zinc-blende aluminium antimonide, Si substitutional on Sb (SiSb), charge -1, no free-carrier scattering, 1e20 defects/cm³, 300 K, relaxation-time approximation | r2SCAN + T-matrix and Boltzmann transport (remark: this method missed its lab check on dopants that give free carriers; the defect's scattering is probably a little low) | frequency up to which the spectral thermal conductivity integrates to 50% of κ$_{lat}$: 1.3 THz | phonon mean-free-path threshold below which 50% of heat conduction occurs: 420 nm
alpha-gallium sesquioxide, 300 K, relaxation-time approximation | PBEsol (partly with r2SCAN force constants) + Boltzmann transport (3- and 4-phonon and isotope scattering) | frequency up to which the spectral thermal conductivity integrates to 10% of κ$_{lat}$: 0.95 THz | frequency up to which the spectral thermal conductivity integrates to 50% of κ$_{lat}$: 2.5 THz | frequency up to which the spectral thermal conductivity integrates to 90% of κ$_{lat}$: 7.0 THz
IGZO (ZnInGaO$_4$) [R3m], V_O, ordered model, (1 Ga + 3 Zn)-coordinated O site, neutral, 1e20 defects/cm³, 300 K, relaxation-time approximation | r2SCAN + T-matrix and Boltzmann transport (remark: this method missed its lab check; the real, disordered material conducts heat much less well; a lower structure may have been missed; this charge state may not be the stable one) | frequency up to which the spectral thermal conductivity integrates to 50% of κ$_{lat}$: 1.3 THz | phonon mean-free-path threshold below which 50% of heat conduction occurs: 230 nm
α-gallium mononitride, Mg substitutional on Ga (MgGa), charge -1, no free-carrier scattering, 1e20 defects/cm³, 300 K, relaxation-time approximation | r2SCAN + T-matrix and Boltzmann transport (remark: this method missed its lab check on dopants that give free carriers; the defect's scattering is probably a little low) | frequency up to which the spectral thermal conductivity integrates to 50% of κ$_{lat}$: 2.5 THz | phonon mean-free-path threshold below which 50% of heat conduction occurs: 630 nm
4H-carborundum, Sb substitutional on C (SbC), 4H polytype, hexagonal (h) C site, neutral, 1 unpaired electron, 1e20 defects/cm³, 300 K, relaxation-time approximation | PBEsol (partly with r2SCAN force constants) + T-matrix and Boltzmann transport (remark: the same calculation in r2SCAN missed its lab check; leaves out scattering by the defect's spin or reorientation; from a small supercell, whose images affect the defect strongly; sensitive to a small gap between the defect's levels) | frequency up to which the spectral thermal conductivity integrates to 50% of κ$_{lat}$: 5.4 THz | phonon mean-free-path threshold below which 50% of heat conduction occurs: 130 nm
zinc-blende aluminum monophosphide [F-43m], Sb substitutional on Al (SbAl), neutral, 1e20 defects/cm³, 300 K, relaxation-time approximation | PBEsol (partly with r2SCAN force constants) + T-matrix and Boltzmann transport (remark: the same calculation in r2SCAN missed its lab check; from a small supercell, whose images affect the defect strongly; the force constants are rough) | frequency up to which the spectral thermal conductivity integrates to 50% of κ$_{lat}$: 3.8 THz | phonon mean-free-path threshold below which 50% of heat conduction occurs: 47 nm
wurtzite aluminium nitride, Sn substitutional on Al (SnAl), charge -1, no free-carrier scattering, 1e20 defects/cm³, 300 K, relaxation-time approximation | r2SCAN + T-matrix and Boltzmann transport (remark: this method missed its lab check on dopants that give free carriers; the defect's scattering is probably a little low) | frequency up to which the spectral thermal conductivity integrates to 50% of κ$_{lat}$: 6.5 THz | phonon mean-free-path threshold below which 50% of heat conduction occurs: 47 nm
alpha-aluminum(III) oxide, P substitutional on O (PO), charge -1, no free-carrier scattering, 1e20 defects/cm³, 300 K, relaxation-time approximation | HSE06 (partly with r2SCAN force constants) + T-matrix and Boltzmann transport (remark: the same calculation in r2SCAN missed its lab check on dopants that give free carriers; the defect's scattering is probably a little low) | frequency up to which the spectral thermal conductivity integrates to 50% of κ$_{lat}$: 3.9 THz | phonon mean-free-path threshold below which 50% of heat conduction occurs: 59 nm